DFT results

Crystal	Space group	Case	Theory	Remark	Result
Ge-III	-	-1.5% biaxial strain in the (001) plane	Tersoff (force field)	-	elastic strain energy 3.305 meV/atom; average in-plane normal stress (+ tensile, − compressive) -1.638 GPa
S₂SeZn₃	R3m	+4.5% biaxial strain in the (0001) plane, other dimensions held	r²SCAN	-	elastic strain energy 40.45 meV/atom; average in-plane normal stress (+ tensile, − compressive) 6.437 GPa
tetragonal BaO₂	I4/mmm	-1% uniaxial strain along [100]	r²SCAN	-	elastic strain energy 0.609 meV/atom; uniaxial stress σ (positive in tension) -0.993 GPa
AgAuSn₈	C222	+2% biaxial strain in the (100) plane, other dimensions held	PET-OMat-S (machine-learned potential)	-	elastic strain energy 6.726 meV/atom; average in-plane normal stress (+ tensile, − compressive) 1.892 GPa
RbKPdBr4	Pmmm	+2.25% shear strain between [001] and [100]	rSCAN	-	elastic strain energy 0.379 meV/atom; τ 0.151 GPa
Hg₂SeTe	R3m	+4.5% biaxial strain in the (11-20) plane, other dimensions held	Stillinger-Weber (force field)	-	elastic strain energy 38.17 meV/atom; average in-plane normal stress (+ tensile, − compressive) 4.067 GPa
Cd₄Mg₂S₃Se₃	P3m1	+1% biaxial strain in the (0001) plane	DFT-LDA	-	elastic strain energy 1.545 meV/atom; average in-plane normal stress (+ tensile, − compressive) 0.891 GPa
Heusler AlCo₂Ta	-	-1.5% uniaxial strain along [110]	SevenNet-0 (machine-learned potential)	-	elastic strain energy -0.400 meV/atom; uniaxial stress σ (positive in tension) 0.016 GPa
Ca₃GaO	Pm3̄m	+1.6% biaxial strain in the (001) plane	HSE	doubtful: the k-mesh, or the interpolation on it, may be too coarse	elastic strain energy 4.080 meV/atom; average in-plane normal stress (+ tensile, − compressive) 1.729 GPa
GeN₂Na₂	I4/mmm	-1.5% biaxial strain in the (100) plane	r²SCAN	-	elastic strain energy 3.015 meV/atom; average in-plane normal stress (+ tensile, − compressive) -2.032 GPa
BaCa3Ge8	R32	-4.5% uniaxial strain along [0001]	HISS	-	elastic strain energy 15.52 meV/atom; uniaxial stress σ (positive in tension) -4.623 GPa
Ag₃SSe₃Ta	R3m	-0.75% biaxial strain in the (0001) plane	r²SCAN	-	elastic strain energy 0.284 meV/atom; average in-plane normal stress (+ tensile, − compressive) -0.206 GPa
AcLi₂NaP₂	P3̄m1	-4.5% biaxial strain in the (0001) plane	DFT-LDA	-	elastic strain energy 35.03 meV/atom; average in-plane normal stress (+ tensile, − compressive) -6.806 GPa
Zn2SSe	I-42d	-0.5% biaxial strain in the (110) plane	r2SCAN+D4	-	elastic strain energy 0.443 meV/atom; average in-plane normal stress (+ tensile, − compressive) -0.687 GPa
SiTe	Cmc2₁	-3% biaxial strain in the (010) plane, other dimensions held	PET-OMAD-S+D3(BJ) (machine-learned potential)	doubtful: it relaxed to a cell whose proportions differ from the given one's by over 8%	elastic strain energy 13.30 meV/atom; average in-plane normal stress (+ tensile, − compressive) -2.998 GPa
NaSr2LaSe4	P2/m	-0.5% biaxial strain in the (001) plane	r²SCAN	-	elastic strain energy 0.353 meV/atom; average in-plane normal stress (+ tensile, − compressive) -0.390 GPa